Simulation summary

SiF2N(CH3)2* -> SiFN(CH3)2* + F* on PtSi(011) with Si termination, in the b < a < c setting was studied in rev-vdW-DF2 (remark: this method missed its lab check), where its energy barrier for the surface reaction from the adsorbed initial state equals 0.95 eV.
Within RPBE//rev-vdW-DF2, the splitting of the NO adsorbate into nitrogen and oxygen adatoms on the silicon-terminated (011) face of IrSi (unit-cell edges b < a < c) (remark: not checked against measurements) is found to have a reaction energy E_rxn, non-interacting separate adsorbates of -0.76 eV.
the gas-phase ligand exchange MoO2I2 + SiH2Cl2 → MoO2ClI + SiH2ClI was studied in CCSD(T)//ωB97X-D3(BJ) (remark: not checked against measurements; its basis overbinds saddles with such heavy atoms, so the barrier is probably too low), where its Δ‡H at 298 K (singlet PES, referenced to separated reactants) equals 105.0 kJ mol⁻¹.
Within DFT (LDA), rock-salt Al0.67Sc0.33N with 6.25% of the cations replaced by Mg and 2.08% of the N atoms removed for charge neutrality (no applied stress, one SQS realization with cell contents Al29Sc16Mg3N47) (remark: not checked against measurements) is found to have a lattice parameter a of 4.196 Å.
an Re(0001) substrate with a pseudomorphic V coating (1-ML overlayer) was studied in r2SCAN+rVV10, where its workfunction equals 4.59 eV, its d_min(first layer–Re_sub) equals 2.43 Å, its Bader charge q per atom, first atomic layer equals 0.39 e, its layer-resolved Hirshfeld spin moment per atom of the top layer, absolute value equals 0.31 μ_B and its d-band centre of the outermost atomic layer, referenced to the Fermi energy equals 0.50 eV.
a neutral Li atom interacting with a neutral Ir atom in vacuum (lowest-lying state found, classical elastic scattering, repulsive part of the interaction, vs. relative kinetic energy) was studied in scalar-relativistic CCSD(T) (remark: not checked against measurements), where its σMT(E = 100 eV) equals 2.04 Å², its σMT(E = 300 eV) equals 1.14 Å², its σMT(E = 1000 eV) equals 0.526 Å² and its σMT(E = 3000 eV) equals 0.224 Å².
Within r2SCAN on HSE06 geometries, N at the O position (N_O) in monoclinic hafnium dioxide (charge 0, spin 1/2, on the O site with 3 Hf at a mean 2.08 Å, about C1 symmetry, nucleus: Hf with 6 O at 2.05 to 2.27 Å and 1 N at 2.11 Å, 2.11 Å from the atom with the most spin) (remark: this charge is never the stable one; the isotropic part lacks core polarization) is found to have a ¹⁷⁷Hf isotropic hyperfine parameter a_iso of -25.5 MHz and a ¹⁷⁷Hf anisotropic hyperfine parameter b (A∥ = a + 2b) of 1.58 MHz.
An O atom (bonded to 3 In; 2.87 Å from the defect) at an O vacancy (charge +2; the missing O was bonded to 3 In and 1 Zn; nearest metals In at 2.3 Å, In at 2.4 Å, In at 2.4 Å, Zn at 2.7 Å and Ga at 3.6 Å) in amorphous In-Ga-Zn oxide (In:Ga:Zn = 4:1:1) was studied in DFT-r2SCAN (remark: such values missed their lab check; a learned potential made the glass; includes a lasting rearrangement of the glass), where its C_Q(¹⁷O) equals 4.01 MHz and its EFG asymmetry parameter η equals 0.70.